Calculations on a Ga atom (bonded to 4 O; 3.43 Å from the defect) at an O vacancy holding one H (charge +1; as H on metal; the missing O was bonded to 2 In and 2 Ga; nearest metals Ga at 1.9 Å, Ga at 2.4 Å, In at 2.4 Å, In at 2.8 Å and In at 3.4 Å) in amorphous In-Ga-Zn oxide (In:Ga:Zn = 2:3:1) with r²SCAN (remark: not checked against measurements; a learned potential made the glass; without the cell's charged background, about 0.2 eV higher per unit of positive charge; with the core hole its sign may differ) yield a Ga 1s BE shift (initial state only) vs. mean Ga BE of the defect-free film of 0.25 eV and a Ga 1s binding energy shift without final-state effects, relative to the same atom in the absence of the defect of 0.00 eV. Calculations on a Ga atom (bonded to 4 O; 3.98 Å from the defect) at interstitial H (charge -1; as H on metal; nearest metals Zn at 1.6 Å, Ga at 1.8 Å, Ga at 2.9 Å, Zn at 3.1 Å and Zn at 3.2 Å) in non-crystalline Ga-Zn oxide of metal composition Ga:Zn = 2:1 with r²SCAN (remark: not checked against measurements; a learned potential made the glass; usually not the lowest form at this charge; without the cell's charged background, about 0.2 eV higher per unit of positive charge; with the core hole its sign may differ) yield a Ga 1s BE shift (initial state only) vs. mean Ga BE of the defect-free film of -0.15 eV and a Ga 1s binding energy shift without final-state effects, relative to the same atom in the absence of the defect of 0.17 eV. With r²SCAN, we obtain for a Ga atom (bonded to 6 O; 2.33 Å from the defect) at interstitial H (charge +1; as a hydroxyl; nearest metals Ga at 2.3 Å, Ga at 2.4 Å, Ga at 2.7 Å, Ga at 2.7 Å and Ga at 3.0 Å) in Ga₂O₃ in the amorphous phase (remark: not checked against measurements; a learned potential made the glass; without the cell's charged background, about 0.2 eV higher per unit of positive charge; with the core hole its sign may differ) a Ga 1s BE shift (initial state only) vs. mean Ga BE of the defect-free film of 0.24 eV and a Ga 1s binding energy shift without final-state effects, relative to the same atom in the absence of the defect of 0.48 eV. With r²SCAN, we obtain for a Ga atom (bonded to 4 O; 2.94 Å from the defect) at interstitial H (charge -1; as H on metal; nearest metals In at 1.8 Å, In at 1.9 Å, Zn at 2.8 Å, Ga at 2.9 Å and Zn at 3.2 Å) in amorphous In-Ga-Zn oxide (In:Ga:Zn = 5:1:3) (remark: not checked against measurements; a learned potential made the glass; usually not the lowest form at this charge; without the cell's charged background, about 0.2 eV higher per unit of positive charge; with the core hole its sign may differ) a Ga 1s BE shift (initial state only) vs. mean Ga BE of the defect-free film of -0.20 eV and a Ga 1s binding energy shift without final-state effects, relative to the same atom in the absence of the defect of 0.22 eV. With r²SCAN, we obtain for a Ga atom (bonded to 4 O; 2.80 Å from the defect) at interstitial H (charge -1; as a hydroxyl; nearest metals Zn at 2.3 Å, In at 2.5 Å, Ga at 2.8 Å, In at 3.0 Å and Zn at 3.2 Å) in amorphous In-Ga-Zn-O (In:Ga:Zn = 5:1:6) (remark: not checked against measurements; a learned potential made the glass; it may ionize in a larger cell; metals trap two of the electrons, and in HSE06 such forms are almost never as stable as charge +1; includes a lasting rearrangement of the glass; without the cell's charged background, about 0.2 eV higher per unit of positive charge; with the core hole its sign may differ) a Ga 1s BE shift (initial state only) vs. mean Ga BE of the defect-free film of -0.11 eV and a Ga 1s binding energy shift without final-state effects, relative to the same atom in the absence of the defect of 0.06 eV. With r²SCAN, we obtain for a Ga atom (bonded to 4 O; 3.53 Å from the defect) at an O vacancy (charge +2; the missing O was bonded to 2 Ga and 1 Zn; nearest metals Ga at 1.8 Å, Zn at 2.4 Å, Ga at 2.5 Å, Ga at 3.2 Å and Ga at 3.5 Å) in non-crystalline Ga-Zn oxide of metal composition Ga:Zn = 5:1 (remark: not checked against measurements; a learned potential made the glass; without the cell's charged background, about 0.2 eV higher per unit of positive charge; with the core hole its sign may differ) a Ga 1s BE shift (initial state only) vs. mean Ga BE of the defect-free film of 0.48 eV and a Ga 1s binding energy shift without final-state effects, relative to the same atom in the absence of the defect of -0.03 eV. With r²SCAN, we obtain for a Ga atom (bonded to 5 O; 3.18 Å from the defect) at an O vacancy (charge +2; the missing O was bonded to 2 In and 1 Ga; nearest metals In at 2.2 Å, In at 2.2 Å, Ga at 2.9 Å, In at 3.1 Å and Ga at 3.2 Å) in amorphous In-Ga oxide (In:Ga = 2:1) (remark: not checked against measurements; a learned potential made the glass; without the cell's charged background, about 0.2 eV higher per unit of positive charge; with the core hole its sign may differ) a Ga 1s BE shift (initial state only) vs. mean Ga BE of the defect-free film of 0.35 eV and a Ga 1s binding energy shift without final-state effects, relative to the same atom in the absence of the defect of 0.08 eV. Calculations on a Ga atom (bonded to 5 O; 3.69 Å from the defect) at interstitial H (charge +1; as a hydroxyl; nearest metals Ga at 2.4 Å, Zn at 2.4 Å, Ga at 2.9 Å, Zn at 3.0 Å and In at 3.3 Å) in amorphous In-Ga-Zn-O (In:Ga:Zn = 2:1:2) with r²SCAN (remark: not checked against measurements; a learned potential made the glass; without the cell's charged background, about 0.2 eV higher per unit of positive charge; with the core hole its sign may differ) yield a Ga 1s BE shift (initial state only) vs. mean Ga BE of the defect-free film of 0.17 eV and a Ga 1s binding energy shift without final-state effects, relative to the same atom in the absence of the defect of 0.04 eV. With r²SCAN, we obtain for a Ga atom (bonded to 4 O; 3.29 Å from the defect) at an O vacancy with one H 2.2 Å away (charge -1; as H on metal; the missing O was bonded to 1 In, 1 Ga and 1 Zn; the metals nearest to the vacant site are In at 1.6 Å, Ga at 1.7 Å, Zn at 2.5 Å, Zn at 2.7 Å and Ga at 3.7 Å) in InGaZnO₄ in the amorphous phase (remark: not checked against measurements; a learned potential made the glass; metals trap two of the electrons, and in HSE06 such forms are almost never as stable as charge +1; without the cell's charged background, about 0.2 eV higher per unit of positive charge; with the core hole its sign may differ) a Ga 1s BE shift (initial state only) vs. mean Ga BE of the defect-free film of -0.16 eV and a Ga 1s binding energy shift without final-state effects, relative to the same atom in the absence of the defect of 0.10 eV. With r²SCAN, we obtain for a Ga atom (bonded to 4 O; 3.77 Å from the defect) at an O vacancy with one H 3.4 Å away (charge -1; as H on metal; the missing O was bonded to 3 In and 1 Zn; the metals nearest to the vacant site are Ga at 1.6 Å, In at 1.7 Å, In at 2.4 Å, Zn at 3.0 Å and In at 3.6 Å) in amorphous In-Ga-Zn-O (In:Ga:Zn = 2:1:1) (remark: not checked against measurements; a learned potential made the glass; metals trap two of the electrons, and in HSE06 such forms are almost never as stable as charge +1; without the cell's charged background, about 0.2 eV higher per unit of positive charge; with the core hole its sign may differ) a Ga 1s BE shift (initial state only) vs. mean Ga BE of the defect-free film of -0.33 eV and a Ga 1s binding energy shift without final-state effects, relative to the same atom in the absence of the defect of 0.02 eV. Calculations on a Ga atom (bonded to 6 O; to 5 O without the defect; 3.58 Å from the defect) at an O vacancy with one H 6.8 Å away (charge +1; as H on metal; the missing O was bonded to 2 In, 1 Ga and 1 Zn; the metals nearest to the vacant site are Zn at 1.9 Å, In at 1.9 Å, Ga at 2.3 Å, In at 2.5 Å and In at 3.4 Å) in amorphous In-Ga-Zn oxide (In:Ga:Zn = 3:2:1) with r²SCAN (remark: not checked against measurements; a learned potential made the glass; includes a lasting rearrangement of the glass; without the cell's charged background, about 0.2 eV higher per unit of positive charge; with the core hole its sign may differ) yield a Ga 1s BE shift (initial state only) vs. mean Ga BE of the defect-free film of -0.51 eV and a Ga 1s binding energy shift without final-state effects, relative to the same atom in the absence of the defect of -0.40 eV. Calculations on a Ga atom (bonded to 4 O; 3.29 Å from the defect) at an O vacancy (charge 0; the missing O was bonded to 1 In and 2 Ga; nearest metals Ga at 1.5 Å, In at 1.5 Å, Ga at 2.5 Å, Ga at 3.3 Å and In at 3.4 Å) in non-crystalline In-Ga oxide of metal composition In:Ga = 1:2 with r²SCAN (remark: not checked against measurements; a learned potential made the glass; with the core hole its sign may differ) yield a Ga 1s BE shift (initial state only) vs. mean Ga BE of the defect-free film of -0.31 eV and a Ga 1s binding energy shift without final-state effects, relative to the same atom in the absence of the defect of -0.09 eV.